First-principles data

formula & case & theory & remark & result \\
\hline
clean CoSi2(111) surface with Si–Co–Si trilayer termination & O atom (bonded to H and C) of intact adsorbed EtCOOH, θ = 0.91 nm⁻² & RPBE ΔSCF on r2SCAN+rVV10 geometries & not checked against measurements; at best metastable, as a reacted form is lower & core-level O 1s binding-energy shift (relative to O bonded to H and C in gaseous EtCOOH, after adding the adsorbate-free surface's work function) -1.48 eV \\
third transition state in the aqueous cleavage of the Si-O bond of Si(OSiH3)3-OH (a cluster model of SiO2) by HF with H3PO4 & 3 further explicit waters, etchant at 1 mol/L, its parts already together, associative path; at this point: 2 H transfers & B3LYP-D4/C-PCM & - & length of the Si–O bond to the leaving group 1.683 Å; magnitude of the imaginary frequency ν‡ 226 1/cm \\